Computed values

Within r²SCAN, a (110)-oriented NbWMo3 surface (I4mm, No. 107) (t_film = 4.5 Å) is found to have a N(E) within ~0.2 eV of E_F of 1.031 states/eV per atom. a (110)-oriented CuAlGe surface (F-43m, No. 216) (t_film = 8.1 Å) was studied in HSE, where its N(E) within ~0.2 eV of E_F equals 0.211 states/eV per atom. Within HSE12, the (001) surface of Mn5Ga6 (Immm) (17.7 Å film) is found to have a N(E) within ~0.2 eV of E_F of 0.268 states/eV per atom, a spin polarization P close to the Fermi level of -24.09 % and a largest single-site spin moment (m_max) of 4.328 μ_B. A (100) slab of Sc5SiSe4 (approx. thickness: 9 Å, orientation: {310} (parent cubic basis), substitution: S for outermost Se) was studied in HSE12s, where its N(E) within ~0.2 eV of E_F equals 0.390 states/eV per atom. Within r2SCAN+SOC, BaAgZn2 (R3m, No. 160) is found to have a N(E) within ~0.2 eV of E_F of 0.545 states/eV per atom and a ⟨v_F⟩ of 5.778 10⁵ m/s. A (001) slab of Au5Ag6Ga (approximately 12 Å in thickness, {110}-oriented in the parent tetragonal frame, lithium in place of the outermost silver) was studied in HSE (remark: doubtful), where its N(E) within ~0.2 eV of E_F equals 0.272 states/eV per atom. a (110)-oriented Sc5ZrAu4 surface (P4/mmm, No. 123) (t_film = 9.4 Å) was studied in HISS, where its N(E) within ~0.2 eV of E_F equals 0.617 states/eV per atom. Within GGA-PBEsol, a (0001)-oriented Co surface (R-3m, No. 166) (t_film = 14.7 Å) is found to have a N(E) within ~0.2 eV of E_F of 1.023 states/eV per atom and a largest single-site spin moment (m_max) of 1.912 μ_B. Within r2SCAN+rVV10, RhNi3Al4 (P4/mmm, No. 123) is found to have a N(E) within ~0.2 eV of E_F of 0.359 states/eV per atom. a (110)-oriented TaW2Mo8 surface (C2/m, No. 12) (t_film = 8.3 Å) was studied in r2SCAN+SOC, where its N(E) within ~0.2 eV of E_F equals 0.832 states/eV per atom. Within HSE, Y2ZnAl (Fm-3m, No. 225) is found to have a N(E) within ~0.2 eV of E_F of 0.435 states/eV per atom and a ⟨v_F⟩ of 5.181 10⁵ m/s. orthorhombic WP was studied in LDA, where its N(E) within ~0.2 eV of E_F equals 0.402 states/eV per atom.